Simulation summary

According to rev-vdW-DF2, Ti–ligand bond scission in Ti(CH3C(CH2)CH3)Br3* giving TiBr3* + CH3C(CH2)CH3* over Al-terminated Al3Ti(110) has a dTS(Ti-C), breaking bond of 4.03 angstrom, an imaginary frequency of the transition state (magnitude, rigid slab) of 41 cm-1, a net QTAIM charge on the adsorbate in the transition state of -2.24 e and a zero-point energy contribution to the forward activation barrier of -0.03 eV.
At the transition-state theory on r2SCAN+rVV10 level, a single Cu adatom on two layers of pseudomorphic Mo on W(110) (remark: not checked against measurements; the added element's arrangement is assumed) shows a surface-diffusion hop rate per path, lowest-barrier direction, 25 °C of 5e+07 s⁻¹, a surface-diffusion hop rate per path, lowest-barrier direction, 100 °C of 3.6e+08 s⁻¹, a surface-diffusion hop rate per path, lowest-barrier direction, 250 °C of 3.4e+09 s⁻¹ and a surface-diffusion hop rate per path, lowest-barrier direction, 400 °C of 1.2e+10 s⁻¹.
According to RPBE on rescaled rev-vdW-DF2 geometries, atomic C on the Si-terminated tetragonal WSi2(112) surface (1.2 C atoms/nm², most stable site) (remark: the same calculation in rev-vdW-DF2 missed its lab check on pure metals) has an energy change for decomposition of gaseous CH4 into adsorbed C and 2 H2(g) (negative if energy is released) of 2.44 eV.
At the ωB97X-D3(BJ) level, gaseous Ir(OH)⁺ (quartet, cation of: hydroxoiridium) shows a charge on the Ir atom from Hirshfeld population analysis (HPA) of 0.92 e, a total Hirshfeld charge on the hydroxido ligand of 0.08 e, an Ir Hirshfeld spin population of 2.62 and an integrated spin density on the OH ligand (Hirshfeld partitioning) of 0.38.